Relaxed structures from a DFT study of Mg on Si's site at the perfect screw dislocation in Si (Fd-3m)

They can include metastable forms and reference structures, such as a clean host or a free molecule. Learned potentials proposed many of the starting structures, and made any amorphous part.

The defect in the dipole's cell (MgSi575, charge +2), relaxed in r2SCAN:
576
Lattice="20.3435 -18.8596 1.9249 19.8426 18.8596 -1.9245 0 0 15.3992" pbc="T T T"
Si 28.895 9.824 -0.951
Si 13.284 8.958 -0.691
Si 26.662 9.079 -0.721
Si 13.278 6.602 -0.621
Si 15.503 9.765 -0.553
Si 24.411 13.011 -0.576
Si 17.769 5.873 -0.457
Si 24.452 5.928 -0.513
Si 19.976 9.038 -0.492
Si 22.197 9.842 -0.531
Si 15.502 12.125 -0.53
Si 22.189 12.204 -0.488
Si 17.718 12.931 -0.454
Si 24.487 3.57 -0.363
Si 19.987 6.679 -0.441
Si 22.265 2.764 -0.281
Si 17.8 3.517 -0.31
Si 17.695 15.29 -0.331
Si 19.906 16.103 -0.305
Si 19.842 18.458 -0.063
Si 26.65 -0.413 0.049
Si 15.736 0.362 -0.021
Si 39.043 0.384 -0.008
Si 13.57 -0.45 0.051
Si 5.591 0.441 0.074
Si 34.278 3.48 0.278
Si 24.639 -3.522 0.407
Si 13.502 -2.81 0.364
Si 28.779 0.428 0.381
Si 5.481 2.786 0.354
Si 31.908 2.668 0.453
Si 11.315 -3.697 0.645
Si 26.859 -2.733 0.557
Si 7.714 3.507 0.608
Si 11.305 -6.017 0.72
Si 7.707 5.881 0.705
Si 29.142 -6.68 0.841
Si 29.141 -9.043 0.922
Si 30.004 6.729 0.886
Si 9.051 -6.676 1.045
Si 9.925 9.009 0.971
Si 30.009 9.075 0.951
Si 9.923 6.646 1.053
Si 31.357 -5.913 1.181
Si 27.766 6.013 1.205
Si 12.161 9.752 1.192
Si 25.547 9.852 1.249
Si 31.343 -3.538 1.272
Si 14.412 5.838 1.347
Si 25.543 12.218 1.303
Si 6.761 -2.66 1.374
Si 12.207 2.676 1.351
Si 27.708 3.689 1.36
Si 16.635 6.636 1.444
Si 23.33 6.705 1.422
Si 16.629 8.994 1.384
Si 23.321 9.065 1.379
Si 18.848 9.801 1.431
Si 14.374 12.917 1.374
Si 4.543 -3.484 1.494
Si 33.562 -2.784 1.493
Si 14.428 3.48 1.499
Si 21.111 5.902 1.492
Si 18.838 12.16 1.465
Si 21.055 12.965 1.458
Si 10.284 -0.548 1.604
Si 18.928 2.735 1.647
Si 25.539 2.778 1.593
Si 21.143 3.544 1.633
Si 21.028 15.322 1.592
Si 33.433 -0.423 1.757
Si 23.332 -0.393 1.941
Si 2.189 0.415 1.894
Si 12.403 0.352 1.887
Si 18.993 0.382 1.917
Si 25.498 0.415 1.881
Si 35.662 0.372 1.868
Si 16.785 -0.43 1.961
Si 6.675 -0.336 2.022
Si 19.133 -16.121 2.163
Si 21.35 -15.31 2.192
Si 21.276 -3.547 2.218
Si 16.833 -2.784 2.193
Si 35.521 2.722 2.16
Si 21.338 -12.954 2.329
Si 19.083 -6.705 2.343
Si 14.619 -3.583 2.294
Si 23.487 -2.737 2.27
Si 4.353 3.572 2.278
Si 14.619 -13.024 2.446
Si 16.856 -12.233 2.363
Si 23.557 -12.154 2.408
Si 16.86 -9.867 2.421
Si 23.56 -9.795 2.443
Si 19.085 -9.067 2.384
Si 14.631 -5.94 2.424
Si 21.302 -5.904 2.357
Si 25.788 -6.637 2.52
Si 10.151 -2.77 2.513
Si 12.413 -9.082 2.623
Si 25.781 -8.992 2.583
Si 12.414 -6.733 2.633
Si 28.037 -3.51 2.597
Si 31.067 3.504 2.59
Si 28.025 -5.876 2.711
Si 8.815 2.867 2.654
Si 31.124 5.871 2.724
Si 28.786 0.538 2.881
Si 8.708 0.563 2.93
Si 28.883 9.859 2.923
Si 7.931 -5.86 3.038
Si 11.061 5.844 3.044
Si 32.507 -6.756 3.102
Si 7.941 -3.492 3.153
Si 30.245 -2.784 3.224
Si 28.863 2.851 3.187
Si 11.063 3.479 3.187
Si 13.286 6.626 3.234
Si 26.66 6.725 3.185
Si 13.28 8.988 3.163
Si 26.659 9.085 3.16
Si 15.506 9.772 3.29
Si 22.193 9.836 3.318
Si 15.498 12.13 3.307
Si 24.406 13 3.265
Si 34.699 -3.578 3.413
Si 17.762 5.866 3.392
Si 24.44 5.933 3.351
Si 19.982 6.673 3.407
Si 19.973 9.032 3.356
Si 22.186 12.196 3.36
Si 17.714 12.939 3.393
Si 36.912 -2.778 3.524
Si 3.393 -2.718 3.473
Si 15.572 2.697 3.48
Si 17.79 3.508 3.538
Si 24.443 3.576 3.507
Si 17.69 15.299 3.513
Si 19.902 16.107 3.544
Si 22.24 2.763 3.591
Si 36.856 -0.419 3.744
Si 3.24 -0.377 3.808
Si 26.756 -0.362 3.757
Si 15.608 0.354 3.839
Si 32.484 0.356 3.829
Si 39.066 0.386 3.807
Si 19.829 18.459 3.803
Si 13.381 -0.456 3.933
Si 20.102 -0.406 3.872
Si 5.404 0.436 3.89
Si 22.291 0.41 3.855
Si 22.483 -16.094 4.089
Si 17.943 -15.345 4.083
Si 17.95 -3.571 4.132
Si 20.161 -2.76 4.116
Si 13.488 -2.801 4.213
Si 30.383 -0.57 4.162
Si 5.473 2.795 4.2
Si 34.494 3.489 4.207
Si 17.987 -12.99 4.264
Si 24.683 -12.934 4.333
Si 20.212 -12.189 4.261
Si 20.212 -9.828 4.308
Si 15.75 -6.727 4.336
Si 22.434 -6.666 4.304
Si 17.969 -5.929 4.263
Si 24.633 -3.5 4.254
Si 13.519 -12.242 4.43
Si 15.749 -9.087 4.365
Si 22.435 -9.026 4.354
Si 24.656 -5.863 4.404
Si 26.851 -2.687 4.381
Si 32.28 2.677 4.365
Si 26.906 -12.154 4.508
Si 13.529 -9.886 4.502
Si 26.908 -9.8 4.522
Si 11.255 -3.52 4.461
Si 7.658 3.682 4.492
Si 11.263 -5.894 4.559
Si 7.668 6 4.569
Si 29.148 -6.696 4.696
Si 30.01 6.668 4.718
Si 29.138 -9.053 4.77
Si 9.93 9.016 4.822
Si 30.012 9.031 4.779
Si 9.042 -6.643 4.916
Si 9.921 6.659 4.898
Si 31.399 -6.033 5.016
Si 31.412 -3.714 5.087
Si 27.799 5.893 5.065
Si 12.159 9.764 5.067
Si 25.529 9.877 5.103
Si 6.769 -2.694 5.196
Si 12.219 2.647 5.231
Si 27.789 3.518 5.208
Si 14.414 5.827 5.197
Si 16.628 8.997 5.234
Si 23.312 9.069 5.234
Si 25.527 12.232 5.159
Si 14.387 12.889 5.231
Si 4.548 -3.501 5.333
Si 21.102 5.906 5.345
Si 16.636 6.636 5.296
Si 23.318 6.71 5.279
Si 18.85 9.802 5.28
Si 18.84 12.163 5.312
Si 21.06 12.97 5.306
Si 33.596 -2.819 5.353
Si 25.569 2.781 5.431
Si 14.441 3.465 5.357
Si 21.034 15.33 5.438
Si 8.687 0.532 5.451
Si 18.913 2.735 5.501
Si 21.122 3.549 5.493
Si 33.665 -0.458 5.651
Si 6.567 -0.37 5.727
Si 18.97 0.381 5.746
Si 25.685 0.434 5.698
Si 35.827 0.359 5.737
Si 16.781 -0.435 5.766
Si 23.463 -0.381 5.782
Si 2.192 0.414 5.788
Si 12.301 0.323 5.882
Si 19.115 -16.121 5.974
Si 21.342 -15.317 6.019
Si 16.823 -2.787 6.034
Si 14.612 -3.593 6.138
Si 21.289 -3.534 6.072
Si 23.504 -2.725 6.128
Si 35.67 2.701 6.057
Si 4.351 3.573 6.123
Si 21.343 -12.961 6.173
Si 16.872 -12.215 6.218
Si 19.094 -9.055 6.236
Si 19.09 -6.696 6.196
Si 21.31 -5.892 6.209
Si 14.649 -13.014 6.313
Si 23.564 -12.161 6.254
Si 16.872 -9.855 6.275
Si 23.561 -9.803 6.29
Si 14.628 -5.949 6.265
Si 12.402 -9.086 6.448
Si 25.788 -9.023 6.426
Si 12.403 -6.728 6.435
Si 25.785 -6.661 6.363
Si 28.011 -3.514 6.415
Si 8.819 2.753 6.362
Si 31.12 3.483 6.4
Si 10.16 -2.879 6.506
Si 28.01 -5.88 6.552
Si 31.137 5.852 6.57
Si 30.369 -0.593 6.671
Si 10.265 -0.574 6.782
Si 28.891 9.82 6.759
Si 7.912 -5.849 6.904
Si 30.26 -2.901 6.932
Si 11.042 5.839 6.887
Si 32.505 -6.743 6.998
Si 7.91 -3.486 7.037
Si 11.028 3.473 7.008
Si 26.659 6.73 6.99
Si 13.285 8.957 7.008
Si 26.657 9.08 6.983
Si 28.932 2.763 7.124
Si 13.279 6.602 7.078
Si 15.504 9.764 7.146
Si 24.408 13.011 7.128
Si 17.771 5.875 7.248
Si 24.447 5.928 7.193
Si 19.975 9.039 7.211
Si 22.196 9.843 7.174
Si 15.503 12.123 7.17
Si 22.186 12.205 7.215
Si 17.72 12.929 7.247
Si 34.722 -3.624 7.261
Si 3.408 -2.719 7.316
Si 15.592 2.705 7.345
Si 19.99 6.679 7.266
Si 36.923 -2.792 7.387
Si 22.252 2.765 7.434
Si 17.806 3.519 7.403
Si 24.462 3.571 7.351
Si 17.698 15.286 7.371
Si 19.907 16.102 7.396
Si 32.412 0.31 7.529
Si 36.884 -0.441 7.646
Si 19.845 18.455 7.641
Si 3.364 -0.375 7.669
Si 20.087 -0.404 7.699
Si 26.678 -0.377 7.733
Si 15.736 0.362 7.682
Si 22.293 0.41 7.659
Si 39.069 0.381 7.682
Si 13.57 -0.451 7.753
Si 5.588 0.442 7.772
Si 22.481 -16.091 7.93
Si 18.035 -15.34 7.953
Si 17.944 -3.564 7.979
Si 20.155 -2.756 7.961
Si 28.798 0.532 8.004
Si 5.474 2.786 8.049
Si 34.538 3.47 8.042
Si 18.009 -12.985 8.113
Si 20.227 -12.182 8.107
Si 17.964 -5.923 8.112
Si 24.649 -3.509 8.105
Si 13.501 -2.81 8.064
Si 32.323 2.643 8.146
Si 24.685 -12.932 8.19
Si 20.221 -9.824 8.157
Si 15.749 -9.082 8.216
Si 22.442 -9.024 8.201
Si 15.744 -6.723 8.186
Si 22.439 -6.665 8.153
Si 24.661 -5.868 8.249
Si 26.87 -2.705 8.249
Si 13.524 -12.228 8.283
Si 13.521 -9.863 8.349
Si 11.315 -3.697 8.345
Si 7.708 3.507 8.305
Si 26.9 -12.135 8.405
Si 26.906 -9.786 8.397
Si 11.304 -6.017 8.421
Si 7.705 5.88 8.403
Si 29.145 -6.684 8.539
Si 29.142 -9.046 8.62
Si 30.032 6.665 8.577
Si 30.027 9.031 8.632
Si 9.924 9.007 8.671
Si 9.051 -6.679 8.751
Si 9.922 6.644 8.752
Si 31.361 -5.922 8.879
Si 27.78 6.01 8.9
Si 12.16 9.748 8.892
Si 31.359 -3.551 8.968
Si 27.79 3.693 9.007
Si 14.412 5.84 9.049
Si 25.549 9.851 8.955
Si 25.543 12.218 9.005
Si 6.756 -2.654 9.075
Si 12.204 2.677 9.052
Si 16.634 6.64 9.146
Si 23.342 6.702 9.133
Si 16.627 8.998 9.089
Si 23.324 9.064 9.084
Si 18.846 9.803 9.133
Si 14.379 12.901 9.084
Si 4.539 -3.483 9.196
Si 33.603 -2.86 9.18
Si 14.426 3.482 9.201
Si 21.121 5.902 9.2
Si 18.836 12.161 9.169
Si 21.053 12.967 9.161
Si 10.282 -0.546 9.303
Si 25.606 2.792 9.273
Si 21.024 15.323 9.296
Si 33.521 -0.536 9.426
Si 18.944 2.737 9.363
Si 21.165 3.545 9.358
Si 23.351 -0.383 9.637
Si 35.72 0.347 9.568
Si 2.19 0.414 9.596
Si 12.401 0.354 9.587
Si 18.997 0.384 9.621
Si 25.518 0.43 9.571
Si 16.788 -0.429 9.663
Si 6.668 -0.332 9.723
Si 19.185 -16.124 9.834
Si 21.384 -15.307 9.875
Si 21.284 -3.54 9.916
Si 16.833 -2.784 9.893
Si 35.733 2.701 9.878
Si 21.346 -12.951 10.025
Si 19.09 -6.699 10.042
Si 14.62 -3.585 9.993
Si 23.495 -2.727 9.967
Si 4.351 3.571 9.979
Si 16.884 -12.22 10.064
Si 23.563 -12.15 10.105
Si 16.875 -9.859 10.122
Si 23.565 -9.792 10.141
Si 19.097 -9.057 10.083
Si 14.631 -5.941 10.123
Si 21.308 -5.896 10.055
Si 14.663 -13.025 10.151
Si 25.792 -6.635 10.217
Si 10.15 -2.768 10.211
Si 31.239 3.452 10.204
Si 12.416 -9.086 10.323
Si 25.784 -8.99 10.281
Si 12.415 -6.736 10.331
Si 28.045 -3.509 10.284
Si 28.028 -5.875 10.405
Si 8.807 2.868 10.353
Si 31.18 5.831 10.422
Si 28.824 0.559 10.525
Si 8.704 0.564 10.629
Si 28.894 9.852 10.599
Si 7.929 -5.854 10.735
Si 11.057 5.845 10.744
Si 32.509 -6.762 10.803
Si 28.997 2.863 10.824
Si 7.939 -3.487 10.851
Si 30.254 -2.792 10.912
Si 11.057 3.479 10.886
Si 13.282 6.627 10.934
Si 26.695 6.715 10.893
Si 13.277 8.989 10.865
Si 26.674 9.077 10.86
Si 15.503 9.774 10.998
Si 22.194 9.837 11.019
Si 15.495 12.131 11.023
Si 24.407 13.001 10.965
Si 34.709 -3.602 11.13
Si 17.763 5.867 11.093
Si 24.473 5.931 11.059
Si 19.983 6.674 11.108
Si 19.973 9.033 11.057
Si 22.186 12.197 11.061
Si 17.713 12.937 11.099
Si 36.918 -2.791 11.235
Si 3.389 -2.717 11.176
Si 15.571 2.698 11.18
Si 17.789 3.509 11.24
Si 24.547 3.575 11.225
Si 17.687 15.295 11.227
Si 22.311 2.769 11.308
Si 19.898 16.106 11.252
Si 26.792 -0.346 11.435
Si 32.552 0.233 11.433
Si 3.235 -0.376 11.514
Si 36.866 -0.435 11.464
Si 15.608 0.355 11.538
Si 39.071 0.38 11.519
Si 19.822 18.459 11.518
Si 13.381 -0.455 11.632
Si 20.118 -0.399 11.572
Si 5.4 0.438 11.594
Si 22.312 0.415 11.555
Si 22.484 -16.095 11.792
Si 18.081 -15.344 11.784
Si 17.957 -3.565 11.831
Si 20.17 -2.754 11.814
Si 30.403 -0.572 11.813
Si 34.621 3.478 11.829
Si 24.646 -3.49 11.948
Si 13.488 -2.799 11.911
Si 32.525 2.503 11.869
Si 5.465 2.796 11.907
Si 18.011 -12.987 11.966
Si 24.682 -12.934 12.033
Si 20.228 -12.18 11.962
Si 20.223 -9.82 12.008
Si 15.757 -6.721 12.034
Si 22.441 -6.658 12.002
Si 17.975 -5.922 11.962
Si 13.552 -12.237 12.124
Si 15.76 -9.08 12.064
Si 22.444 -9.019 12.053
Si 24.663 -5.855 12.101
Si 26.866 -2.677 12.068
Si 26.905 -12.155 12.208
Si 13.542 -9.882 12.2
Si 26.907 -9.801 12.221
Si 11.255 -3.518 12.157
Si 7.652 3.683 12.195
Si 11.265 -5.891 12.253
Si 7.666 6.001 12.27
Si 29.146 -6.697 12.393
Si 30.07 6.691 12.431
Si 29.137 -9.054 12.468
Si 9.928 9.018 12.523
Si 30.024 9.05 12.456
Si 9.047 -6.648 12.6
Si 9.918 6.661 12.598
Si 31.398 -6.038 12.714
Si 31.41 -3.721 12.782
Si 27.862 5.903 12.779
Si 12.157 9.766 12.768
Si 25.536 9.874 12.798
Si 6.769 -2.692 12.895
Si 12.214 2.647 12.928
Si 14.411 5.828 12.895
Si 16.627 8.996 12.936
Si 23.318 9.067 12.93
Si 25.531 12.229 12.856
Si 14.377 12.905 12.945
Si 4.548 -3.5 13.034
Si 27.997 3.523 12.954
Si 21.108 5.906 13.042
Si 16.633 6.635 12.995
Si 23.327 6.707 12.973
Si 18.848 9.802 12.98
Si 18.841 12.162 13.014
Si 21.06 12.97 13.007
Si 33.59 -2.824 13.064
Si 14.434 3.465 13.053
Si 21.036 15.329 13.14
Si 8.687 0.532 13.15
Si 18.924 2.736 13.194
Si 25.708 2.774 13.17
Si 21.139 3.549 13.183
Si 33.64 -0.459 13.36
Si 6.567 -0.369 13.428
Si 18.976 0.383 13.443
Si 25.728 0.423 13.396
Si 35.801 0.363 13.44
Si 16.785 -0.431 13.463
Si 23.487 -0.371 13.48
Si 2.186 0.413 13.496
Mg 30.909 3.564 13.49
Si 12.299 0.323 13.58
Si 19.144 -16.128 13.713
Si 21.359 -15.321 13.742
Si 16.827 -2.782 13.732
Si 14.615 -3.585 13.835
Si 21.299 -3.527 13.77
Si 23.517 -2.719 13.825
Si 35.615 2.706 13.777
Si 4.348 3.571 13.837
Si 21.345 -12.962 13.878
Si 16.877 -12.214 13.918
Si 19.101 -9.051 13.933
Si 19.096 -6.691 13.895
Si 21.316 -5.887 13.907
Si 14.658 -13.022 14.011
Si 23.565 -12.162 13.957
Si 16.88 -9.851 13.973
Si 23.561 -9.804 13.991
Si 14.633 -5.94 13.962
Si 12.414 -9.07 14.14
Si 25.787 -9.025 14.126
Si 12.409 -6.715 14.13
Si 25.782 -6.664 14.062
Si 28.002 -3.521 14.11
Si 8.818 2.754 14.062
Si 28.005 -5.885 14.249
Si 10.161 -2.88 14.204
Si 30.331 -0.618 14.341
Si 31.158 5.964 14.348
Si 10.263 -0.575 14.481
Si 7.916 -5.855 14.594
Si 30.247 -2.918 14.623
Si 11.041 5.84 14.586
Si 32.501 -6.739 14.701
Si 7.912 -3.49 14.731
Si 11.027 3.473 14.708
Si 26.666 6.726 14.685
Si 34.702 -3.598 14.986
Si 3.41 -2.719 15.017
Si 15.588 2.704 15.036
Si 36.909 -2.784 15.093
Si 28.989 2.668 15.093
Si 32.319 0.354 15.199
Si 3.366 -0.375 15.371
Si 20.092 -0.4 15.395
Si 36.851 -0.43 15.354
Si 22.301 0.409 15.353
Si 22.478 -16.092 15.655
Si 18 -15.348 15.676
Si 17.949 -3.556 15.677
Si 20.161 -2.753 15.659
Si 17.997 -12.991 15.818
Si 20.218 -12.188 15.81
Si 17.972 -5.913 15.811
Si 24.683 -12.932 15.894
Si 20.215 -9.829 15.858
Si 15.763 -9.058 15.911
Si 22.436 -9.03 15.902
Si 15.753 -6.704 15.885
Si 22.433 -6.672 15.854
Si 24.654 -5.88 15.95
Si 13.526 -12.177 15.974
Si 13.541 -9.825 16.042
Si 26.9 -12.135 16.107
Si 26.905 -9.785 16.099
